Simulation summary

Formula  Symmetry  Case  Functional  Remark  Surface energy [J/m²]
CoPt2Ni2Si4  P3m1  (11-20) surface, 3.9 Å film  DFT-PBEsol  -  1.66
SrMgAu  Pnma  (001) surface, 8.9 Å film  DFT-PBEsol  -  0.73
rhombohedral RuCo3Cu intermetallic  R3m  (11-20) slab, 5.1 Å film  PET-OMat-S (machine-learned potential)  -  2.26
rhombohedral palladium tin antimonide Pd2Sn4Sb(10-11) surface  R-3m  7.7 Å film  DFT-HSE06  doubtful: it includes the strain energy of another functional's geometry  0.49
orthorhombic beryllium mercury telluride BeHg2Te3(1 0 0) surface  Cmc21  13.1 Å film  GAM  doubtful: it includes the strain energy of another functional's geometry  0.07
MgCd2S2Se  Imm2  (100) surface, 10.4 Å film  MACE-MPA-0 (machine-learned potential)  -  0.37
tetragonal Fe3Al4 intermetallic  I4/mmm  (1 0 0) slab, 4.5 Å film  MACE-MPA-0 (machine-learned potential)  -  1.86
Ti2Pd3  Cmcm  (010) surface, 9.4 Å film  DFT-HSE06  doubtful: it includes the strain energy of another functional's geometry  1.74
orthorhombic ordered NiGe0.25Si0.75(1 0 0) surface  Pmn21  8.3 Å film  SevenNet-l3i5 (machine-learned potential)  -  1.56
tetragonal scandium monotelluride(1 1 0) surface  P4/nmm  5.6 Å film  r2SCAN+SOC  doubtful: it includes the strain energy of another functional's geometry  0.31
monoclinic CoNi4 intermetallic  C2/m  (1 0 0) slab, 7.1 Å film  DFT-PBEsol  -  2.71
monoclinic barium indium oxide(0 0 1) surface  C2/m  17.8 Å film  DFT-PBEsol  -  0.99